Calculated properties

r²SCAN+rVV10 predicts that a loss peak (mostly the antisymmetric Si-O stretch of O bonded to two Si) in the infrared difference spectrum (after less before, reacting groups only, field normal to the surface, 20 cm-1 line width) of the step O-SiMe3* + AlCl3 → O-AlCl2* + SiMe3Cl (earlier: SiMe3(NMe2) binds at O-H and loses NMe2 as HNMe2) on hydroxylated (101) face of α-cristobalite SiO<sub>2</sub> with 4.9 OH nm⁻² present as single silanols (1.6 nm² cell) (remark: such values missed their lab check in r2SCAN+rVV10; the product may have lower forms) has a harmonic frequency ω of 1086 cm⁻¹.